Calculated properties

| crystal | symmetry | case | functional | maximum first-shell Ru–neighbour separation r_max [Å] | change in cell volume [%] |
|---|---|---|---|---|---|
| La₈IrRuZn₆ | #65 | under 2 GPa | r2SCAN | 3.130 | -3.100 |